{"compound": "As5FeTi10", "space_group": "I422", "method": "r²SCAN", "formation energy [eV per atom]": -0.85}
{"compound": "InPSr4", "space_group": "P4/mmm", "method": "r²SCAN", "formation energy [eV per atom]": -0.68}
{"compound": "AgF8Hg2Mg", "space_group": "P-1", "method": "r²SCAN", "formation energy [eV per atom]": -2.04}
{"compound": "C14H12F2N6O2S", "space_group": "P-1", "method": "r2SCAN+rVV10", "formation energy [eV per atom]": -0.18}
{"compound": "AgMg2Pd2Sc5", "space_group": "P4/mbm", "method": "r²SCAN", "formation energy [eV per atom]": -0.42}
{"compound": "TlBe2NpCl8", "space_group": "R-3", "method": "r2SCAN+rVV10", "formation energy [eV per atom]": -1.85}
{"compound": "Ge2Sn2Sr3", "space_group": "Immm", "method": "r²SCAN", "formation energy [eV per atom]": -0.63}
{"compound": "F6Fr2RbY", "space_group": "Fm-3m", "method": "r²SCAN", "formation energy [eV per atom]": -3.55}
{"compound": "Ba2Li2S5Th", "space_group": "C2/m", "method": "r2SCAN+rVV10", "formation energy [eV per atom]": -2.17}
{"compound": "Br2Cl4K2Se", "space_group": "I4/mmm", "method": "r2SCAN+rVV10", "formation energy [eV per atom]": -1.24}
{"compound": "Au2BaS6Te2", "space_group": "P-1", "method": "r2SCAN+rVV10", "formation energy [eV per atom]": -0.40}
{"compound": "BaGa", "space_group": "I4/mmm", "method": "r²SCAN", "formation energy [eV per atom]": -0.45}
{"compound": "CaGa2Ru", "space_group": "Pnma", "method": "r²SCAN", "formation energy [eV per atom]": -0.49}
{"compound": "MnO6Ra2W", "space_group": "Fm-3m", "method": "r2SCAN+U", "formation energy [eV per atom]": -2.71}
{"compound": "GePt2", "space_group": "Pnma", "method": "r²SCAN", "formation energy [eV per atom]": -0.35}
{"compound": "B3Pt4", "space_group": "C2/c", "method": "r²SCAN", "formation energy [eV per atom]": -0.18}